Simulation summary

| Crystal | Case | Theory | Remark | Result |
|---|---|---|---|---|
| monolayer of MoS2, then modified (added O: 5.7 per nm²) | recoil ejection of MoO6S from the surface, MoO6S launched as a whole along the outward normal, its Mo having 1 bond to surface O and lying 2.66 Å below the outermost atom, 1.40 nm² surface cell, T = 0 K | DFT-r2SCAN | not checked against measurements | frozen-atom removal energy (to take neutral MoO6S far away with every atom frozen) 2.95 eV |
| bare α-quartz SiO2(0001), closed by siloxane bridges | recoil ejection of Si from the surface, kick along the outward normal to the Si atom, which has 4 Si-O bonds to the surface and lies 0.63 Å below the highest atom, 1.44 nm² cell at 0 K | r2SCAN+rVV10 on r2SCAN geometries | not checked against measurements | frozen-atom removal energy (to take neutral Si far away with every atom frozen) 20.95 eV |
| initially clean Cu(111) surface with Cl at a coverage of 1.5 × 10¹⁴ cm⁻² | recoil ejection of CuCl from the surface, kick along the outward normal to the group CuCl as a whole with ligands that it shared with its neighbours, which has 9 Cu-Cu and 2 Cl-Cu bonds to the surface and whose Cu lies 1.84 Å below the highest atom, 0.66 nm² cell at 0 K | r2SCAN+rVV10 on r2SCAN geometries | the same calculation in r2SCAN missed its lab check on differences between elements' cohesive energies | frozen-atom removal energy (to take neutral CuCl far away with every atom frozen) 5.31 eV |
| Cl-modified Si(100) (6.8 Cl atoms/nm² added to the clean p(2×2) buckled-dimer surface) | recoil ejection of SiCl from the surface, surface-normal impulse toward the vacuum on all of SiCl, linked to the slab by 3 Si–Si bonds, its Si located 1.94 Å below the uppermost atom, 1.18 nm² cell at 0 K | PBEsol on r2SCAN geometries | the same calculation in r2SCAN missed its lab check on differences between elements' cohesive energies | frozen-atom removal energy (to take neutral SiCl far away with every atom frozen) 6.16 eV |
| (0001) surface of β-Si3N4 bearing 6.0 OH and 6.0 NH per nm² | recoil ejection of H from the surface, outward normal impulse on the hydrogen atom, bound to 1 surface oxygen atom and recessed 0.07 Å from the highest atom, 1.50 nm² simulation cell at 0 K | RPBE on r2SCAN geometries | not checked against measurements | frozen-atom removal energy (to take neutral H far away with every atom frozen) 4.78 eV |
| Si0.5Ge0.5(100)-(2×1), with one H on each dimer atom, then modified (H replaced by F: 3.3 per nm²) | recoil ejection of SiF from the surface, kick along the outward normal to the group SiF as a whole, which has 3 Si-Ge bonds to the surface and whose Si lies 1.52 Å below the highest atom, 1.22 nm² cell at 0 K | RPBE on r2SCAN geometries | not checked against measurements | frozen-atom removal energy (to take neutral SiF far away with every atom frozen) 4.96 eV |
| initially bare monoclinic HfO2(-111), then modified (O replaced by 2 F: 5.3 per nm²) | recoil ejection of HfF from the surface, kick along the outward normal to the group HfF as a whole, which has 3 Hf-O and 4 Hf-F bonds to the surface and whose Hf lies 1.86 Å below the highest atom, 1.31 nm² cell at 0 K | r2SCAN+rVV10 on r2SCAN geometries | not checked against measurements | frozen-atom removal energy (to take neutral HfF far away with every atom frozen) 21.06 eV |
| bare α-MoO3(010) | recoil ejection of O from the surface, PKA: outermost O with 1 O–Mo bond to the surface, direction: outward normal, cell: 1.29 nm², temperature: 0 K | RPBE on r2SCAN geometries | not checked against measurements; may be a few % off, from the pseudopotentials | frozen-atom removal energy (to take neutral O far away with every atom frozen) 6.77 eV |